First-principles data

Al2Cu2IrAg in Fmm2 (lattice fixed to that of RuIrCu2Al2) was studied in HSE06, where its electronic density of states near the Fermi level (within about 0.2 eV) equals 0.242 states/eV per atom.
Within BEEF-vdW, Zr2Nb2Ge3 in C2/m (+1.5% biaxial strain in the (001) plane) is found to have an electronic density of states near the Fermi level (within about 0.2 eV) of 0.455 states/eV per atom.
Within MS1, NiLi3H6 in C2/m (lattice fixed to that of Li3RhH6) is found to have an electronic density of states near the Fermi level (within about 0.2 eV) of 0.265 states/eV per atom.
Ti2NiCd5 in I4/mmm was studied in r²SCAN+rVV10, where its electronic density of states near the Fermi level (within about 0.2 eV) equals 0.727 states/eV per atom.
Ga2PbNi2 in P6_3/mmc (lattice fixed to that of Pt2PbGa2) was studied in vdW-DF3-opt1, where its electronic density of states near the Fermi level (within about 0.2 eV) equals 0.529 states/eV per atom.
Ga2Au2Sr in P4/nmm (at 3 GPa) was studied in r²SCAN+SOC, where its electronic density of states near the Fermi level (within about 0.2 eV) equals 0.399 states/eV per atom.
Within vdW-DF2, Ni4PtHf in F-43m (strained +1.12% in shear between [001] and [110]) is found to have an electronic density of states near the Fermi level (within about 0.2 eV) of 0.978 states/eV per atom.
ZrNiCuIn in F-43m was studied in r2SCAN, where its electronic density of states near the Fermi level (within about 0.2 eV) equals 0.404 states/eV per atom and its average vF equals 4.149 10⁵ m/s.
Within HSE06, InGa3N3Sb in Cm is found to have an electronic density of states near the Fermi level (within about 0.2 eV) of 0.353 states/eV per atom.
CaRh3Ga2 in P6/mmm was studied in optB88-vdW, where its electronic density of states near the Fermi level (within about 0.2 eV) equals 0.502 states/eV per atom.
Within BLYP, CuCaAsF in P4/nmm (remark: doubtful) is found to have an electronic density of states near the Fermi level (within about 0.2 eV) of 0.393 states/eV per atom.
A15 V3Ge in Pm-3n was studied in TM, where its electronic density of states near the Fermi level (within about 0.2 eV) equals 1.495 states/eV per atom.
V2Ti2C3 in R3m (at 3 GPa) was studied in LAK (remark: doubtful: the average over energy may be far from the value at the Fermi level itself, and can even change the other way), where its electronic density of states near the Fermi level (within about 0.2 eV) equals 0.378 states/eV per atom.
In3S in Imm2 was studied in LDA (remark: doubtful: it relaxed to a cell whose proportions differ from the given one's by over 8%), where its electronic density of states near the Fermi level (within about 0.2 eV) equals 0.313 states/eV per atom and its average vF equals 8.503 10⁵ m/s.
Within rSCAN, CaIn in Pm-3m (on the lattice of CaLi) is found to have an electronic density of states near the Fermi level (within about 0.2 eV) of 0.500 states/eV per atom and an average vF of 9.470 10⁵ m/s.
Within PBEsol, NiPt4Fe5 in Pmmm is found to have an electronic density of states near the Fermi level (within about 0.2 eV) of 0.654 states/eV per atom, a spin polarization P close to the Fermi level of -37.14 %, a maximum site-projected spin moment of 2.825 μ_B, an atomic orbital magnetic moment (most magnetic element) of 0.059 μ_B, a Voigt–Reuss–Hill shear modulus of 104.7 GPa and a VRH-averaged elastic modulus E of 272.6 GPa.